Simulation summary

We ran PET-OMAD-S (machine-learned potential) on Pt1 Ta1 (space group Cmcm, no. 63) and found that its formation energy is -0.61 eV/atom.

We ran PBEsol on Cd3 Hg1 S2 Se2 (space group R3m, no. 160) and found that its formation energy is -0.50 eV/atom.